compound  symmetry  case  theory  remark  result
CaAgBi  P6₃mc  negative charge carriers (e⁻)  HSE06 + spin-orbit coupling  -  Seebeck coefficient α for a doping density of 1e+18/cm³ at 900 K -71 μV/K; Seebeck coefficient α for a doping density of 1e+19/cm³ at 900 K -76 μV/K; Seebeck coefficient α for a doping density of 1e+20/cm³ at 900 K -113 μV/K; Seebeck coefficient α for a doping density of 1e+21/cm³ at 900 K -119 μV/K
Ag₃SiP₇  P2₁/m  negative charge carriers (e⁻)  HSE06 + spin-orbit coupling  -  Seebeck coefficient α for a doping density of 1e+18/cm³ at 900 K -554 μV/K; Seebeck coefficient α for a doping density of 1e+19/cm³ at 900 K -435 μV/K; Seebeck coefficient α for a doping density of 1e+20/cm³ at 900 K -246 μV/K; Seebeck coefficient α for a doping density of 1e+21/cm³ at 900 K -90 μV/K
spinel-type HgAl₂Se₄  -  negative charge carriers (e⁻)  HSE06 + spin-orbit coupling  -  Seebeck coefficient α for a doping density of 1e+18/cm³ at 900 K -328 μV/K; Seebeck coefficient α for a doping density of 1e+19/cm³ at 900 K -155 μV/K
ordered ZnTe₀.₅Se₀.₅  R3m  negative charge carriers (e⁻)  r²SCAN + spin-orbit coupling  -  Seebeck coefficient α for a doping density of 1e+18/cm³ at 900 K -382 μV/K; Seebeck coefficient α for a doping density of 1e+19/cm³ at 900 K -202 μV/K; Seebeck coefficient α for a doping density of 1e+20/cm³ at 900 K -75 μV/K
ordered ZnSe₀.₅S₀.₅  P3m1  negative charge carriers (e⁻)  r²SCAN + spin-orbit coupling  -  Seebeck coefficient α for a doping density of 1e+18/cm³ at 900 K -417 μV/K; Seebeck coefficient α for a doping density of 1e+19/cm³ at 900 K -226 μV/K; Seebeck coefficient α for a doping density of 1e+20/cm³ at 900 K -81 μV/K
barium borophosphate (BaBPO₅)  P3₂21  p-type transport  HSE06 + spin-orbit coupling  -  Seebeck coefficient α for a doping density of 1e+18/cm³ at 900 K 727 μV/K; Seebeck coefficient α for a doping density of 1e+19/cm³ at 900 K 529 μV/K; Seebeck coefficient α for a doping density of 1e+20/cm³ at 900 K 330 μV/K; Seebeck coefficient α for a doping density of 1e+21/cm³ at 900 K 130 μV/K
Bi₃O₂S₃  I4/mmm  negative charge carriers (e⁻)  HSE06 + spin-orbit coupling  -  Seebeck coefficient α for a doping density of 1e+18/cm³ at 900 K -169 μV/K; Seebeck coefficient α for a doping density of 1e+19/cm³ at 900 K -198 μV/K; Seebeck coefficient α for a doping density of 1e+20/cm³ at 900 K -145 μV/K
La(SeO₃)F  P2₁/m  p-type transport  r²SCAN + spin-orbit coupling  -  Seebeck coefficient α for a doping density of 1e+18/cm³ at 900 K 771 μV/K; Seebeck coefficient α for a doping density of 1e+19/cm³ at 900 K 573 μV/K; Seebeck coefficient α for a doping density of 1e+20/cm³ at 900 K 375 μV/K; Seebeck coefficient α for a doping density of 1e+21/cm³ at 900 K 181 μV/K
InAl₂Sb₃  Cc  negative charge carriers (e⁻)  HSE06 + spin-orbit coupling  -  Seebeck coefficient α for a doping density of 1e+18/cm³ at 900 K -665 μV/K; Seebeck coefficient α for a doping density of 1e+19/cm³ at 900 K -468 μV/K; Seebeck coefficient α for a doping density of 1e+20/cm³ at 900 K -277 μV/K; Seebeck coefficient α for a doping density of 1e+21/cm³ at 900 K -120 μV/K
Sn₃As₂S₆  P3̄  negative charge carriers (e⁻)  HSE06 + spin-orbit coupling  -  Seebeck coefficient α for a doping density of 1e+18/cm³ at 900 K -134 μV/K; Seebeck coefficient α for a doping density of 1e+19/cm³ at 900 K -541 μV/K; Seebeck coefficient α for a doping density of 1e+20/cm³ at 900 K -368 μV/K; Seebeck coefficient α for a doping density of 1e+21/cm³ at 900 K -176 μV/K
Ca₂InAlS₅  Cmc2₁  p-type transport  r²SCAN + spin-orbit coupling  -  Seebeck coefficient α for a doping density of 1e+18/cm³ at 900 K 778 μV/K; Seebeck coefficient α for a doping density of 1e+19/cm³ at 900 K 580 μV/K; Seebeck coefficient α for a doping density of 1e+20/cm³ at 900 K 382 μV/K; Seebeck coefficient α for a doping density of 1e+21/cm³ at 900 K 190 μV/K
ordered Mg₀.₅Cd₀.₅SnAs₂  I4̄  negative charge carriers (e⁻)  r²SCAN + spin-orbit coupling  The undoped crystal's own electrons and holes change the coefficient by 10 μV/K or more up to 10¹⁸ per cm³ at 900 K, and the second set's often at heavier doping and lower temperature too. Those values hang on the gap, and on giving electrons and holes the same relaxation time. r2SCAN usually makes a gap too narrow. HSE06 gives these bands a gap of 0.80 eV  Seebeck coefficient α for a doping density of 1e+18/cm³ at 900 K -239 μV/K; Seebeck coefficient α for a doping density of 1e+19/cm³ at 900 K -134 μV/K
zirconium monotelluride (ZrTe)  P6̄m2  p-type transport  r²SCAN + spin-orbit coupling  The undoped crystal's own electrons and holes change the coefficient by 10 μV/K or more up to 10²⁰ per cm³ at 300 K, up to 10²⁰ at 600 K and up to 10²¹ at 900 K, and the second set's often at heavier doping and lower temperature too. Those values hang on the overlap, and on giving electrons and holes the same relaxation time. r2SCAN can close a real gap. HSE06 gives these bands no gap  Seebeck coefficient α for a doping density of 1e+18/cm³ at 900 K 26 μV/K; Seebeck coefficient α for a doping density of 1e+19/cm³ at 900 K 27 μV/K; Seebeck coefficient α for a doping density of 1e+20/cm³ at 900 K 39 μV/K; Seebeck coefficient α for a doping density of 1e+21/cm³ at 900 K 74 μV/K
Sb₂SeS₂  C2/m  p-type transport  r²SCAN + spin-orbit coupling  The undoped crystal's own electrons and holes change the coefficient by 10 μV/K or more up to 10¹⁸ per cm³ at 900 K, and the second set's often at heavier doping and lower temperature too. Those values hang on the gap, and on giving electrons and holes the same relaxation time. r2SCAN usually makes a gap too narrow. HSE06 gives these bands a gap of 1.36 eV  Seebeck coefficient α for a doping density of 1e+18/cm³ at 900 K 562 μV/K; Seebeck coefficient α for a doping density of 1e+19/cm³ at 900 K 510 μV/K; Seebeck coefficient α for a doping density of 1e+20/cm³ at 900 K 318 μV/K; Seebeck coefficient α for a doping density of 1e+21/cm³ at 900 K 144 μV/K
titanium diantimonide (TiSb₂)  I4/mcm  p-type transport  r²SCAN + spin-orbit coupling  The undoped crystal's own electrons and holes change the coefficient by 10 μV/K or more up to 10²¹ per cm³ at 300 K, up to 10²¹ at 600 K and up to 10²¹ at 900 K, and the second set's often at heavier doping and lower temperature too. Those values, of which some even have their sign reversed, hang on the overlap, and on giving electrons and holes the same relaxation time. HSE06 gives these bands no gap  Seebeck coefficient α for a doping density of 1e+18/cm³ at 900 K -14 μV/K; Seebeck coefficient α for a doping density of 1e+19/cm³ at 900 K -13 μV/K; Seebeck coefficient α for a doping density of 1e+20/cm³ at 900 K -8 μV/K; Seebeck coefficient α for a doping density of 1e+21/cm³ at 900 K 52 μV/K
SrMo₂O₄(AsO₄)₂  P2₁/c  negative charge carriers (e⁻)  HSE06 + spin-orbit coupling  -  Seebeck coefficient α for a doping density of 1e+18/cm³ at 900 K -799 μV/K; Seebeck coefficient α for a doping density of 1e+19/cm³ at 900 K -601 μV/K; Seebeck coefficient α for a doping density of 1e+20/cm³ at 900 K -403 μV/K; Seebeck coefficient α for a doping density of 1e+21/cm³ at 900 K -208 μV/K
RhSbAs  P2₁/c  p-type transport  HSE06 + spin-orbit coupling  -  Seebeck coefficient α for a doping density of 1e+18/cm³ at 900 K 142 μV/K; Seebeck coefficient α for a doping density of 1e+19/cm³ at 900 K 377 μV/K; Seebeck coefficient α for a doping density of 1e+20/cm³ at 900 K 311 μV/K; Seebeck coefficient α for a doping density of 1e+21/cm³ at 900 K 131 μV/K
Sr-åkermanite (Sr2MgSi2O7)  P-421m  holes  r²SCAN + spin-orbit coupling  -  Seebeck coefficient α for a doping density of 1e+18/cm³ at 900 K 852 μV/K; Seebeck coefficient α for a doping density of 1e+19/cm³ at 900 K 654 μV/K; Seebeck coefficient α for a doping density of 1e+20/cm³ at 900 K 456 μV/K; Seebeck coefficient α for a doping density of 1e+21/cm³ at 900 K 257 μV/K
TaVO5  P4/n  electrons  r²SCAN + spin-orbit coupling  -  Seebeck coefficient α for a doping density of 1e+18/cm³ at 900 K -709 μV/K; Seebeck coefficient α for a doping density of 1e+19/cm³ at 900 K -511 μV/K; Seebeck coefficient α for a doping density of 1e+20/cm³ at 900 K -314 μV/K; Seebeck coefficient α for a doping density of 1e+21/cm³ at 900 K -127 μV/K
yttrium metaphosphate (YP₃O₉)  Cc  negative charge carriers (e⁻)  r²SCAN + spin-orbit coupling  -  Seebeck coefficient α for a doping density of 1e+18/cm³ at 900 K -562 μV/K; Seebeck coefficient α for a doping density of 1e+19/cm³ at 900 K -364 μV/K; Seebeck coefficient α for a doping density of 1e+20/cm³ at 900 K -178 μV/K
lithium lanthanum tetraphosphate (LiLaP₄O₁₂)  C2/c  p-type transport  r²SCAN + spin-orbit coupling  The holes are so heavy that they may hop rather than move in bands, which the calculation assumes  Seebeck coefficient α for a doping density of 1e+18/cm³ at 900 K 897 μV/K; Seebeck coefficient α for a doping density of 1e+19/cm³ at 900 K 699 μV/K; Seebeck coefficient α for a doping density of 1e+20/cm³ at 900 K 500 μV/K; Seebeck coefficient α for a doping density of 1e+21/cm³ at 900 K 301 μV/K
Rb₂U₃O₈(TeO₃)₂  P1̄  p-type transport  r²SCAN + spin-orbit coupling  -  Seebeck coefficient α for a doping density of 1e+18/cm³ at 900 K 731 μV/K; Seebeck coefficient α for a doping density of 1e+19/cm³ at 900 K 532 μV/K; Seebeck coefficient α for a doping density of 1e+20/cm³ at 900 K 333 μV/K; Seebeck coefficient α for a doping density of 1e+21/cm³ at 900 K 128 μV/K
C₁₈H₂₆K₂N₂O₄S₄  P1̄  p-type transport  HSE06 + spin-orbit coupling  The holes are so heavy that they may hop rather than move in bands, which the calculation assumes  Seebeck coefficient α for a doping density of 1e+18/cm³ at 900 K 755 μV/K; Seebeck coefficient α for a doping density of 1e+19/cm³ at 900 K 556 μV/K; Seebeck coefficient α for a doping density of 1e+20/cm³ at 900 K 358 μV/K; Seebeck coefficient α for a doping density of 1e+21/cm³ at 900 K 155 μV/K
Li3VO4·6H2O  R3  electrons  r²SCAN + spin-orbit coupling  The electrons are so heavy that they may hop rather than move in bands, which the calculation assumes  Seebeck coefficient α for a doping density of 1e+18/cm³ at 900 K -831 μV/K; Seebeck coefficient α for a doping density of 1e+19/cm³ at 900 K -633 μV/K; Seebeck coefficient α for a doping density of 1e+20/cm³ at 900 K -434 μV/K; Seebeck coefficient α for a doping density of 1e+21/cm³ at 900 K -231 μV/K